| Compound | Symmetry | Case | Functional | Result | experiment |
|---|---|---|---|---|---|
| Re2S3Se | Pm | Bi substituting for Se, 1 in 4 | PBE+D3(BJ) | unit-cell parameter a 5.809 Å; unit-cell parameter b 3.057 Å; c-axis length 6.415 Å; mean dopant–neighbour distance over the 3 closest atoms 2.871 Å; relative change in volume per atom 2.095 % | - |
| LiTiO2 | - | thin film exposing the (001) face, thickness t ≈ 8 Å | GGA-PBEsol | unit-cell parameter a 4.028 Å; unit-cell parameter b 4.028 Å; average nearest-neighbor distance ⟨d_NN⟩ 2.000 Å; distance between the outermost atomic planes 6.384 Å | - |
| Sn3S5Se | R3 | - | PBE+D3(BJ) | unit-cell parameter a 6.400 Å; c-axis length 17.55 Å; density 4.765 g/cc; average nearest-neighbor distance ⟨d_NN⟩ 2.595 Å; mean layer spacing 5.849 Å | - |
| YInAlGaO6 | R3 | - | GGA-PBEsol | unit-cell parameter a 5.274 Å; c-axis length 13.29 Å | - |
| ordered In0.5Al1.5O3 | R3 | silicon incorporated on the indium sublattice, site fraction 1/4 | GGA-PBEsol | unit-cell parameter a 4.937 Å; c-axis length 13.27 Å; mean dopant–neighbour distance over the 6 closest atoms 1.870 Å; relative change in volume per atom -1.503 % | - |
| ordered Mg0.25Zn0.75O | Pmm2 | nitrogen incorporated on the oxygen sublattice (next to 2 Mg and 2 Zn), dopant: N, 6.25% | GGA-PBEsol | unit-cell parameter a 3.260 Å; unit-cell parameter b 6.519 Å; c-axis length 4.476 Å; mean dopant–neighbour distance over the 4 closest atoms 1.980 Å; relative change in volume per atom 0.390 % | - |
| fcc rhodium metal | - | substitutional platinum, site fraction 1/27 | GGA-PBEsol | unit-cell parameter a 3.788 Å; mean dopant–neighbour distance over the 12 closest atoms 2.695 Å; relative change in volume per atom 0.404 % | - |
| wurtzite copper(I) hydride | - | - | GGA-PBEsol | unit-cell parameter a 2.820 Å; c-axis length 4.484 Å | a = 2.89, c = 4.61 Å (wurtzite, X-ray and neutron diffraction) |
| Bi3SbS2Te4 | Cm | - | r2SCAN+D3(BJ) | unit-cell parameter a 20.27 Å; unit-cell parameter b 4.242 Å; c-axis length 7.344 Å; density 7.019 g/cc; average nearest-neighbor distance ⟨d_NN⟩ 2.935 Å; conventional unit cell angle β 97.44 deg | - |
| Ni3Fe | P4/mmm | gallium incorporated on the iron sublattice, 25% Ga-doped, under +2.4% (001) epitaxial strain | GGA-PBEsol | unit-cell parameter a 3.570 Å; c-axis length 3.403 Å; mean dopant–neighbour distance over the 12 closest atoms 2.507 Å; relative change in volume per atom 0.350 % | - |
| BaCaSn2O6 | P4/mmm | - | DFT-LDA | unit-cell parameter a 4.039 Å; c-axis length 8.067 Å; density 6.444 g/cc; average nearest-neighbor distance ⟨d_NN⟩ 2.173 Å; average distance from Ca to its 12 nearest neighbors 2.814 Å | - |
| In2Ga2Se3Te | R3m | - | r2SCAN+D3(BJ) | unit-cell parameter a 3.961 Å; c-axis length 50.07 Å | - |
| GeSi3C3Sn | P3m1 | - | r2SCAN meta-GGA | unit-cell parameter a 3.381 Å; c-axis length 11.38 Å | - |
| HfTaNb2C4 | P4/mmm | Zr substituting for Ta, 1 in 4 | GGA-PBEsol | unit-cell parameter a 4.499 Å; c-axis length 4.489 Å; mean dopant–neighbour distance over the 6 closest atoms 2.290 Å; relative change in volume per atom 0.930 % | - |
| Ti2IrPtSi4 | Pm | hafnium incorporated on the titanium sublattice (site 1 of 2), ε_biaxial = +1.5%, strain plane (100) in the ordered-cell basis, Hf doping level 25% | DFT-LDA | unit-cell parameter a 5.063 Å; unit-cell parameter b 3.988 Å; c-axis length 5.664 Å; mean dopant–neighbour distance over the 11 closest atoms 2.824 Å; relative change in volume per atom 1.632 % | - |
| ordered In0.5Al0.5Sb | R3m | - | GGA-PBE | unit-cell parameter a 4.545 Å; c-axis length 22.28 Å; density 4.815 g/cc; average nearest-neighbor distance ⟨d_NN⟩ 2.740 Å; shortest interatomic distance 2.692 Å | - |